ZnEt2 adsorbed on Cu(100), with half a layer of Cl in fourfold hollows (c(2×2)) (coverage 0.99 per nm², intact) was studied in r2SCAN+rVV10, where its net atoms-in-molecules (Bader) charge on the adsorbate equals 0.03 e and its adsorbate-induced work-function shift, Δφ equals -0.05 eV. SiHI2 adsorbed on Si/Ti-terminated C54-TiSi2(131) (axes a < b < c) was studied in rev-vdW-DF2 (remark: some starts fell apart, so it may be short-lived), where its net QTAIM charge on the adsorbate equals -0.73 e, its work-function difference between the surface with and without the adsorbate, one adsorbate per 1.11 nm² equals 0.24 eV and its harmonic ν_max of the adsorbate equals 2067 1/cm. Al(C2H5)3 on RuAl(100) with Al termination and an Cl precoverage of 5.6 per nm² (surface cell area 1.07 nm²) was studied in rev-vdW-DF2 (remark: the search may have missed a lower arrangement of the layer), where its net QTAIM charge on the adsorbate equals 0.04 e, its ΔWF on adsorption equals -0.82 eV and its harmonic ν_max of the adsorbate equals 3020 1/cm. Within rev-vdW-DF2, atomic H coadsorbed with 6.2 preadsorbed CN per nm² on Ir(111) (surface cell area 1.61 nm²) (remark: the search may have missed a lower arrangement of the layer) is found to have a net QTAIM charge on the adsorbate of -0.01 e, a ΔWF on adsorption of 0.29 eV and a harmonic ν_max of the adsorbate of 2129 1/cm. Within r2SCAN+rVV10, the N adatom on hydroxylated monoclinic ZrO2(001) with 7.5 bridging OH per nm² (coverage of 0.93 nm⁻²) (remark: a bond of the surface opens) is found to have a net atoms-in-molecules (Bader) charge on the adsorbate of -0.57 e, an adsorption-induced change in vacuum level, ΔE_vac of 0.11 eV and a magnitude of the net Hirshfeld spin moment on the adsorbate of 0.47 μ_B. Within rev-vdW-DF2, atomic H on Si-terminated PtSi(011) (b < a < c setting) with 7.6 F per nm² preadsorbed (surface cell area 1.58 nm²) (remark: the surface itself rearranges; the layer rearranges into a lower form than its reference; an adsorbed state may be short-lived; the layer has a lower arrangement that the search missed; may include a further rebuilding of the surface) is found to have a net QTAIM charge on the adsorbate of 0.02 e, a ΔWF on adsorption of -0.04 eV and a harmonic ν_max of the adsorbate of 2115 1/cm. CH on Ni/Si-terminated NiSi(111) with 13.0 preadsorbed O atoms/nm² (surface cell area 1.16 nm²) was studied in rev-vdW-DF2 (remark: the surface itself rearranges; the layer rearranges into a lower form than its reference; the layer has a lower arrangement that the search missed; may include a further rebuilding of the surface), where its net QTAIM charge on the adsorbate equals -1.63 e, its ΔWF on adsorption equals -0.11 eV and its harmonic ν_max of the adsorbate equals 2985 1/cm. Within rev-vdW-DF2, H adsorbed on the Si-terminated (112) surface of tetragonal MoSi2 with 7.3 preadsorbed O atoms per nm² (surface cell area 1.24 nm²) (remark: the surface itself rearranges; the layer rearranges into a lower form than its reference; may include a further rebuilding of the surface) is found to have a net QTAIM charge on the adsorbate of -0.45 e and a harmonic ν_max of the adsorbate of 1523 1/cm. H2O* on Br-precovered Mo(321), 7.2 Br nm⁻² (surface cell area 1.11 nm²) was studied in rev-vdW-DF2, where its net QTAIM charge on the adsorbate equals -0.02 e, its ΔWF on adsorption equals -0.08 eV and its harmonic ν_max of the adsorbate equals 3549 1/cm. MoCl4 on Mo3Si(110) with Si termination and an H precoverage of 14.8 per nm² (surface cell area 1.35 nm²) was studied in rev-vdW-DF2 (remark: an adsorbed state may be short-lived), where its net QTAIM charge on the adsorbate equals -1.11 e, its ΔWF on adsorption equals 0.10 eV and its harmonic ν_max of the adsorbate equals 359 1/cm. Within rev-vdW-DF2, Ru(CO)5 on Ru(0001) with 7.5 preadsorbed CO per nm² (surface cell area 1.59 nm²) (remark: a ligand is bound by another atom than usual; an adsorbed state may be short-lived) is found to have a net QTAIM charge on the adsorbate of -1.28 e, a ΔWF on adsorption of -0.05 eV and a harmonic ν_max of the adsorbate of 2041 1/cm. CH3OH* on Cl-precovered Rh(211), 5.6 Cl nm⁻² (surface cell area 1.07 nm²) was studied in rev-vdW-DF2, where its net QTAIM charge on the adsorbate equals 0.08 e, its ΔWF on adsorption equals -0.40 eV and its harmonic ν_max of the adsorbate equals 3502 1/cm. Within rev-vdW-DF2, AlH3(N(CH3)3) adsorbed on Al/Sc-terminated Al3Sc(111) precovered with 2.5 Me-amd per nm² (2.03 nm² cell, Me-amd: N,N'-dimethylacetamidinate) (remark: the layer rearranges into a higher form than its reference, and a lower one may exist; it may split as it lands) is found to have a net QTAIM charge on the adsorbate of -0.39 e, a ΔWF on adsorption of -0.19 eV and a harmonic ν_max of the adsorbate of 3043 1/cm. Within rev-vdW-DF2, CH3CH(CH3)NCH* on Al-terminated NiAl(100) is found to have a net QTAIM charge on the adsorbate of -2.20 e, a work-function difference between the surface with and without the adsorbate, one adsorbate per 1.0 nm² of -0.45 eV and a harmonic ν_max of the adsorbate of 3017 1/cm. EtSH adsorbed on fluorinated bixbyite Y2O3(111), with 9.3 F per nm² (adsorbed as the whole molecule, 0.52 per square nanometre) was studied in r2SCAN+rVV10 (remark: one of several forms of this termination), where its net atoms-in-molecules (Bader) charge on the adsorbate equals 0.06 e and its adsorption-induced change in vacuum level, ΔE_vac equals -0.29 eV. CO2/freestanding 1L-MoS2 with V_S in the top S plane at a concentration of 1 per 16 sites of that plane (adsorbed as the whole molecule, 0.72 per square nanometre) was studied in r2SCAN+rVV10, where its net atoms-in-molecules (Bader) charge on the adsorbate equals -0.02 e and its adsorption-induced change in vacuum level, ΔE_vac equals 0.00 eV. OH adsorbed on Si(100)-(2×1), with one Br on each dimer atom (coverage 0.85 per nm², intact) was studied in r2SCAN+rVV10 (remark: a bond of the surface opens), where its net atoms-in-molecules (Bader) charge on the adsorbate equals -0.86 e, its adsorption-induced change in vacuum level, ΔE_vac equals -0.16 eV and its magnitude of the net Hirshfeld spin moment on the adsorbate equals 0.00 μ_B. OH/fluorinated anatase-TiO2(001), 4.7 nm⁻² terminal F (adsorbed as the whole molecule, 0.78 per square nanometre) was studied in r2SCAN+rVV10 (remark: the real surface's reconstruction is left out), where its net atoms-in-molecules (Bader) charge on the adsorbate equals -0.44 e, its adsorption-induced change in vacuum level, ΔE_vac equals -0.19 eV and its magnitude of the net Hirshfeld spin moment on the adsorbate equals 0.00 μ_B. CoCp(CO)2 adsorbed on hydroxylated wurtzite ZnO(10-10), with 3.0 terminal OH, 3.0 bridging OH and 3.0 H2O per nm² (adsorbed as the whole molecule, 0.75 per square nanometre) was studied in r2SCAN+rVV10, where its net atoms-in-molecules (Bader) charge on the adsorbate equals 0.03 e and its adsorption-induced change in vacuum level, ΔE_vac equals -0.10 eV. Within r2SCAN+rVV10, Ru(EtCp)2 adsorbed on bare β-Mo2N(001) (coverage 0.69 per nm², intact) (remark: partly dissociated, with a bond stretched by over 18%; the surface is metastable, as it has a lower form) is found to have a net atoms-in-molecules (Bader) charge on the adsorbate of -1.55 e and an adsorbate-induced work-function shift, Δφ of -0.47 eV. ZrCl4 on an initially clean (100) surface of TaC (adsorbed as the whole molecule, 0.78 per square nanometre) was studied in r2SCAN+rVV10, where its net atoms-in-molecules (Bader) charge on the adsorbate equals -0.70 e and its adsorbate-induced work-function shift, Δφ equals 0.36 eV. atomic O adsorbed on Al/Rh-terminated RhAl(110) precovered with 5.9 O per nm² (1.01 nm² cell) was studied in rev-vdW-DF2, where its net QTAIM charge on the adsorbate equals -1.45 e, its ΔWF on adsorption equals 0.21 eV and its harmonic ν_max of the adsorbate equals 569 1/cm. atomic H on Si-terminated IrSi(011) (b < a < c setting) with 2.5 Cl per nm² preadsorbed (surface cell area 1.57 nm²) was studied in rev-vdW-DF2, where its net QTAIM charge on the adsorbate equals -0.04 e, its ΔWF on adsorption equals -0.03 eV and its harmonic ν_max of the adsorbate equals 2105 1/cm. Within rev-vdW-DF2, SiHI2 adsorbed on Si-terminated tetragonal WSi2(112) precovered with 4.8 CH3 per nm² (1.24 nm² cell) (remark: the surface itself rearranges; the layer rearranges into a higher form than its reference, and a lower one may exist) is found to have a net QTAIM charge on the adsorbate of -0.36 e, a ΔWF on adsorption of 0.56 eV and a harmonic ν_max of the adsorbate of 2043 1/cm. CoCp(CO)2 adsorbed on GaN(0001), with NH2 on three in four of the top Ga atoms and NH3 on the rest (adsorbed as the whole molecule, 0.95 per square nanometre) was studied in r2SCAN+rVV10 (remark: the slab has an unscreened polarization field), where its net atoms-in-molecules (Bader) charge on the adsorbate equals -0.02 e and its adsorption-induced change in vacuum level, ΔE_vac equals -0.38 eV. SiH3SiH2 adsorbed on Ni-terminated δ-Ni2Si(100) (axes b < a < c) precovered with 2.9 PF3 per nm² (1.05 nm² cell) was studied in rev-vdW-DF2 (remark: the layer rearranges into a higher form than its reference, and a lower one may exist), where its net QTAIM charge on the adsorbate equals 0.19 e, its ΔWF on adsorption equals -0.19 eV and its harmonic ν_max of the adsorbate equals 2126 1/cm. SiHMe3 adsorbed on bare θ-TaN(0001), ending in Ta (adsorbed as the whole molecule, 1.12 per square nanometre) was studied in r2SCAN+rVV10 (remark: the surface is metastable, as it has a lower form; at best metastable, as a reacted form is lower in r2SCAN+rVV10), where its net atoms-in-molecules (Bader) charge on the adsorbate equals -0.27 e and its adsorbate-induced work-function shift, Δφ equals -1.48 eV. Within rev-vdW-DF2, SiH3N(CH3)2 adsorbed on Si-terminated TaSi2(10-12) precovered with 6.5 I per nm² (1.53 nm² cell) (remark: the surface itself rearranges; an adsorbed state may be short-lived; it may split as it lands; the search may have missed a lower arrangement of the layer) is found to have a net QTAIM charge on the adsorbate of 0.00 e, a ΔWF on adsorption of -0.13 eV and a harmonic ν_max of the adsorbate of 3002 1/cm. Within r2SCAN+rVV10, NH2 adsorbed on As-S dimer-terminated GaAs(100)-(2×2) (adsorbed as the whole molecule, 0.78 per square nanometre) (remark: a bond of the surface opens) is found to have a net atoms-in-molecules (Bader) charge on the adsorbate of -0.38 e, an adsorption-induced change in vacuum level, ΔE_vac of -0.29 eV and a magnitude of the net Hirshfeld spin moment on the adsorbate of 0.21 μ_B. atomic N adsorbed on diamond(111), with one H on each top C atom (coverage of 1.14 nm⁻²) was studied in r2SCAN+rVV10 (remark: at best metastable, as a reacted form is lower in r2SCAN+rVV10), where its net atoms-in-molecules (Bader) charge on the adsorbate equals -0.03 e, its adsorption-induced change in vacuum level, ΔE_vac equals 0.09 eV and its magnitude of the net Hirshfeld spin moment on the adsorbate equals 2.90 μ_B. Within r2SCAN+rVV10, MoF6 adsorbed on fluorinated bixbyite In2O3(111), with 3.4 bridging F per nm² (coverage 0.56 per nm², intact) (remark: at best metastable, as a reacted form is lower in r2SCAN+rVV10; a bond of the surface opens) is found to have a net atoms-in-molecules (Bader) charge on the adsorbate of -0.48 e and an adsorption-induced change in vacuum level, ΔE_vac of 0.56 eV. SiMe3Cl adsorbed on α-quartz SiO2(10-10) with 7.6 vicinal silanols per nm² (adsorbed as the whole molecule, 0.76 per square nanometre) was studied in r2SCAN+rVV10, where its net atoms-in-molecules (Bader) charge on the adsorbate equals 0.04 e and its adsorption-induced change in vacuum level, ΔE_vac equals -0.62 eV.